At the r²SCAN, against HSE06's band edges level, a Cl$_{\mathrm{i}}$ center in Ruddlesden–Popper Ti$_{3}$Sr$_{4}$O$_{10}$ shows an E$_{C}$ − E$_{D}$ of 2.07 eV, an acceptor transition level relative to the valence band maximum of 1.29 eV and a deepest defect level measured from the nearest band edge of 1.29 eV.
At the r²SCAN, against HSE06's band edges level, Sb on Si's site in CdZnSi2As4 (space group I-4) shows an E$_{C}$ − E$_{D}$ of 0.51 eV, an acceptor transition level relative to the valence band maximum of 1.58 eV and a deepest defect level measured from the nearest band edge of 0.51 eV.
According to r²SCAN, against HSE06's band edges, substitutional Cu on the B site in c-boron nitride has an E$_{C}$ − E$_{D}$ of 4.63 eV, an acceptor transition level relative to the valence band maximum of 2.33 eV, a deepest defect level measured from the nearest band edge of 2.33 eV, a defect PL peak position of 3.04 eV and a classical capture barrier of 5.51 eV.
At the r²SCAN, against HSE06's band edges level, a P$_{\mathrm{i}}$ center in Al$_{4}$GeO$_{8}$ (space group C2/m) shows an E$_{C}$ − E$_{D}$ of 1.60 eV, an acceptor transition level relative to the valence band maximum of 4.35 eV and a deepest defect level measured from the nearest band edge of 2.80 eV.
According to r²SCAN, against HSE06's band edges, a vanadium dopant on a scandium site in Sc$_{2}$Sr$_{2}$O$_{5}$ (space group C2/m) has an E$_{C}$ − E$_{D}$ of 1.88 eV, an acceptor transition level relative to the valence band maximum of 4.37 eV and a deepest defect level measured from the nearest band edge of 2.00 eV.
At the r²SCAN, against HSE06's band edges level, interstitial Cl in Ba2CaO3 (space group P-3m1) shows an E$_{C}$ − E$_{D}$ of 1.61 eV, an acceptor transition level relative to the valence band maximum of 2.05 eV and a deepest defect level measured from the nearest band edge of 1.61 eV.
According to r²SCAN, against HSE06's band edges, a N$_{\mathrm{O}}$ center in forsterite (dimagnesium silicate) (space group Pnma) has an E$_{C}$ − E$_{D}$ of 5.59 eV, a deepest-level depth for N of 2.88 eV and an acceptor transition level relative to the valence band maximum of 2.88 eV.
At the a hydrogen-like model (on r²SCAN's band mass) level, interstitial Ga in Mg3BN3 (space group P63/mmc) (remark: a hydrogen-like estimate) shows an E$_{C}$ − E$_{D}$ of 0.07 eV.